Calculated properties

* Ba2Pd6InSn (space group C2/m, #12): r2SCAN NN Pd–Sn separation 2.63 angstrom, NN Pd–In separation 2.68 angstrom, NN Ba–Pd separation 3.34 angstrom
* Sc2Rh5P2 (space group P4/mmm, #123): r2SCAN NN Rh–P separation 2.26 angstrom, NN Sc–Rh separation 2.82 angstrom
* Zr3SnS (space group Pnma, #62): r2SCAN NN Zr–S separation 2.51 angstrom, NN Zr–Sn separation 3.00 angstrom
* Y2Pt5Zn5 (space group Pmmm, #47): r2SCAN shortest Zn–Zn distance 2.59 angstrom, NN Pt–Zn separation 2.60 angstrom, NN Y–Pt separation 2.94 angstrom